Simulation summary

bare tetragonal SrTiO3(001), TiO2-ended, ordered monolayer of the thiol C6H6S (R-SH → RS* + H*, R = phenyl, H* on a surface anion), 4.95 molecules per nm², 3 per cell by rev-vdW-DF2 (remark: this kind of calculation missed its lab check; such changes were mostly too negative; not every molecule is bonded to the surface; protons moved, so the layer isn't quite the equation's product) => ΔWF upon coating (vacuum-level offset, band bending not included) 0.40 eV